DFT results

[DFT (r2SCAN)] Co7Dy2B3 (space group P6/mmm): nearest neighbours (Co–B) = 2.04 Å, nearest neighbours (Co–Co) = 2.41 Å, nearest neighbours (Dy–Co) = 2.87 Å